Computed values

According to DLPNO-CCSD(T)/CBS//B3LYP-D4 plus ωB97M-V/SMD solvation, aqueous-phase scission of the silicon–nitrogen bond in SiF₃-N(CH₃)₂ (a molecular model for SiCN) by the OH⁻ ion (3 further explicit waters, etchant at 1 mol/L, associative path) (remark: this method missed its lab check; ωB97M-V's Si-N barriers are far below those from measured etch rates) has an effective activation Gibbs energy at 25 °C (maximum rise above the lowest preceding minimum, reactants included) of 49.3 kJ mol⁻¹ and a log10 of the pseudo-first-order Eyring rate constant per bond in s⁻¹ at 25 °C and 1 mol/L etchant of 4.2.

At the HSE06//r²SCAN+rVV10 level, the removal of one surface atom as AlCl3(g) on hydroxylated α-Al2O3(1-102), with 4.1 terminal OH and 4.1 bridging OH per nm², after adsorbing 3.3 HCl per nm² (1.22 nm² cell) (remark: not checked against measurements; an upper bound; the starting surface has a lower form) shows an E_removal (easiest site found, any ligands from the surface) of 5.04 eV.

According to rev-vdW-DF2, HCOOH(ads) → HCOO(ads) + H(ads) on acetylacetonate-covered Rh(211) (1.7 ligands/nm²) (1.78 nm² cell, acac: acetylacetonate) (remark: not checked against measurements) has a ΔE_rxn (species adsorbed separately) of -0.89 eV.

According to HSE, Si on C's site near the interface of nitrided SiO2 on the polar faces of 4H-SiC (0.4 Å into the 4H-SiC from interface 2, the C face, (000-1), of 4H-SiC against nitrided SiO2, at a site bonded to 1 O + 3 Si, Fermi level at the VBM of 4H-SiC, against Si and graphite) (remark: one site in one model; a charge may be bound only by the small cell; not checked against measurements) has a ΔEf, charge state -1 of 3.83 eV and a ΔEf, charge state -2 of 7.81 eV.

According to HSE, a hafnium dopant on an aluminum site (Hf_Al) in AlGa₃P₄ (space group P-43m, #215) (an ordered alloy) (remark: a charge may not be stable; this method missed its lab check) has a lowest stable charge state of -1 e.

According to r²SCAN molecular dynamics, a lattice Al atom given an initial recoil energy in AlN (space group P6₃mc, #186) (wurtzite structure, bonded to 4 N, 192-atom cell at 0 K, kicked about 3° off [0001], 3° from pointing at a bonded neighbour, on a line that passes 0.1 Å from the N atom 1.9 Å ahead) has a peak kinetic energy of the most energetic secondary recoil for a primary recoil of 97.2 eV of 72.5 eV and a peak kinetic energy of the most energetic secondary recoil for a primary recoil of 106 eV of 79.7 eV.

At the RPBE//rev-vdW-DF2 level, SiH₃N(CH₃)₂ adsorbed at 1.8 C₆H₆ nm⁻² precoverage on the Si-terminated tetragonal MoSi₂(112) surface (1.65 nm² cell) (remark: the same calculation in rev-vdW-DF2 missed its lab check on clean surfaces; an adsorbed state may be short-lived) shows a surface binding energy of the adsorbate, Eb (negative if bound) of 0.61 eV.

According to HSE06 on r²SCAN geometries, a Zn atom (bonded to 4 O; 3.81 Å from the defect) at an O vacancy (charge 0; the missing O was bonded to 2 In, 1 Ga and 1 Zn; nearest metals In at 2.3 Å, In at 2.4 Å, Zn at 2.5 Å, Ga at 3.0 Å and Zn at 3.2 Å) in amorphous In-Ga-Zn-O (In:Ga:Zn = 2:1:3) (remark: such values missed their lab check; a learned potential made the glass; the sign means little, as η is near 1) has a ⁶⁷Zn quadrupole coupling constant (C_Q) of -20.4 MHz.

According to r²SCAN molecular dynamics, one impact of a neutral 25 eV Ar atom on amorphous SiO2 with 2.1 OSiMe3 and 2.1 OH per nm² (incident along the normal, aimed at a point 0.1 Å from the highest Si atom, on a line that passes 1.55 Å from H 1.8 Å above the top and 1.67 Å from H 1.9 Å above the top, slab at 0 K, at the moment of the greatest force on the projectile) (remark: the total energy wasn't well conserved; one trajectory, not a mean; a learned potential made the glass) has a projectile KE of 5.13 eV.

According to PBEsol ΔSCF on r²SCAN+rVV10 geometries, a surface Hf atom (bonded to 5 F and O, and to O of the adsorbate; 1.8 Å below the adsorbate-free surface's top heavy atom) beside intact adsorbed H2O2 on F/a-HfO₂ at 6.7 F atoms nm⁻² (coverage 0.84 per nm²) (remark: its lab check passed, but had no case like this; one small patch, and a learned potential made the glass; the surface is metastable, as it has a lower form; its calibration, in a metal, may not carry over; a bond of the surface opens; less sure for a transition metal in a compound) has an EB(Hf 4f7/2) (adsorbate-free surface E_vac = 0, calibrated to one experimental line) of 22.89 eV.

According to r²SCAN+rVV10, the reaction Ta-N + H2 → Ta-H + H-N of one molecule with one Ta-N bond in Ta₃N₅ glass (at one 2.15 Å bond picked as typical, with the attacked Ta bonded to 6 N, and the leaving N to 4 Ta at angles of 77°, 103° and 163° to the bond) (remark: this method missed its lab check on reaction energies; a learned potential made the glass; the search is unsure in glasses with a metal; the attacked bond doesn't fully break) has a reaction energy ΔE referenced to the isolated molecule and the bare glass, negative if favorable of 0.69 eV.

According to r²SCAN, the Ru_Co-O_i pair in Co (space group Fm-3m, #225) (108-site supercell, 3.07 Å apart, sharing 3 host neighbours, O beside 6 Co, parallel moments) has a magnetic moment on the Ru atom of 1.30 Bohr magnetons and a magnetic moment on the O atom of 0.18 Bohr magnetons.